crystal, space group, system, method, result
α-gallium germanium telluride, -, "temperature: 600, doping: 20", a relaxation time of 10 fs in r²SCAN with spin-orbit coupling, doping-optimized n-type power factor at 600 K for a 10 fs scattering time 40.5 μW/(cm K²); power factor S²σ at optimal hole doping at 600 K for a relaxation time of 10 fs 8.0 μW/(cm K²)
rocksalt cuprous chloride, -, -, a relaxation time of 10 fs in r²SCAN with spin-orbit coupling, doping-optimized n-type power factor at 600 K for a 10 fs scattering time 21.0 μW/(cm K²); power factor S²σ at optimal hole doping at 600 K for a relaxation time of 10 fs 152.8 μW/(cm K²)
tetradymite-type Sb2Te2Se, R-3m, "temperature: 600, doping: 20", r²SCAN with spin-orbit coupling, "doping-optimized n-type power factor at 600 K for a 10 fs scattering time 48.3 μW/(cm K²); hole conductivity effective mass m*_c (p = 10²⁰ cm⁻³, T = 600 K) 0.20 m_0; power factor S²σ at optimal hole doping at 600 K for a relaxation time of 10 fs 55.4 μW/(cm K²); peak thermoelectric power factor (PF) for holes along the most favourable axis at 600 K with a constant relaxation time of 10 fs 61.6 μW/(cm K²)"
KAuTe (potassium gold telluride), Cmcm, "temperature: 600, doping: 20", a relaxation time of 10 fs in r²SCAN, doping-optimized n-type power factor at 600 K for a 10 fs scattering time 14.9 μW/(cm K²); power factor S²σ at optimal hole doping at 600 K for a relaxation time of 10 fs 51.1 μW/(cm K²)
NaCu₃TiSe₄ (sodium copper titanium selenide), P-43m, "temperature: 600, doping: 21", a relaxation time of 10 fs in r²SCAN with spin-orbit coupling, doping-optimized n-type power factor at 600 K for a 10 fs scattering time 27.0 μW/(cm K²); power factor S²σ at optimal hole doping at 600 K for a relaxation time of 10 fs 35.7 μW/(cm K²)
SrMg3Sb2H2, P-3m1, "temperature: 600, doping: 20", a relaxation time of 10 fs in r²SCAN with spin-orbit coupling, doping-optimized n-type power factor at 600 K for a 10 fs scattering time 40.7 μW/(cm K²); power factor S²σ at optimal hole doping at 600 K for a relaxation time of 10 fs 29.9 μW/(cm K²)